First-principles data

When a complex of a fluorine dopant on an oxygen site and a hafnium dopant on an aluminum site in alpha-Al<sub>2</sub>O<sub>3</sub> (charge +1, spin 1/2, about C1 symmetry, nucleus: Al with 6 O at 1.81 to 1.99 Å, 3.55 Å from the atom with the most spin) is calculated with HSE06 hybrid DFT (remark: the isotropic part lacks core polarization), the principal ²⁷Al hyperfine coupling of smallest magnitude is 20.2 MHz, the principal ²⁷Al hyperfine coupling of second-largest magnitude is 20.3 MHz and the ²⁷Al principal hyperfine constant A<sub>ii</sub> (largest in magnitude) is 24.2 MHz.